DFT results

Crystal; Space group; Case; Method; Lattice constant a [Å]; Lattice constant b [Å]; Lattice constant c [Å]; Density [g/cm³]; Mean distance to the nearest neighbour [Å]; Shortest distance from Co to its first shell of neighbours [Å]
Co3 Ni1 Si8; C2/m; uniaxial strain ε = -1% along [010]; r²SCAN; 12.51; 3.723; 6.541; 5.089; 2.292; 2.286